{"compound": "bare W(110) as against amorphous SiO2 with 4.1 × 10¹⁴ OH/cm²", "system": "initial uptake of dichlorobis(cyclopentadienyl)hafnium after the inhibitor aniline (100 Pa; a layer with a one-molecule gap in each cell wherever it stays), precursor gas at 10 Pa", "method": "transition-state theory on rev-vdW-DF2//r2SCAN+rVV10 (no better than guessing on published processes)", "remark": "this method missed its lab check on sticking probabilities; first steps on ideal surfaces, not a film's selectivity; one patch of a glass that a learned potential made; the reference surface relaxed to a lower form; the slab has a lower form; this approach missed its lab check on selectivity; uptake on SiO2 may be too low; uptake on W(110) may be too high", "log10[uptake rate on W(110) / uptake rate on SiO2] at 150 °C": 3.9}